* hcp Pd (space group P63/mmc), (0001) slab, film 11.4 angstroms in thickness: DFT (PBEsol) workfunction 5.43 eV [experiment: Pd (fcc, Fm-3m): work function = 5.12 eV]
* orthorhombic ordered Ta0.5Nb0.5N (space group Amm2), (100) slab, film 10.3 angstroms in thickness: DFT (PBE) workfunction 4.20 eV
* rhombohedral GeSb2Te4 (space group R-3m), (10-11) slab, film 11.0 angstroms in thickness: DFT (PBEsol) workfunction 4.41 eV
* FeB-type TiSi (space group Pnma), (010) surface, 7.3 Å film: DFT (PBEsol) workfunction 4.01 eV
* trigonal FeMnTe2 (space group P-3m1), (11-20) slab, film 4.1 angstroms in thickness: DFT (PBEsol) workfunction 4.54 eV
* MnP-type CrP (space group Pnma), (001) surface, 11.9 Å film: DFT (PBE) (remark: doubtful) workfunction 4.95 eV
* L10 ZnPt, (110) slab, film 8.1 angstroms in thickness: DFT (PBE) workfunction 4.71 eV
* trigonal Sb3In2 (space group P-3m1), (10-11) slab, film 7.1 angstroms in thickness: AM05 workfunction 3.89 eV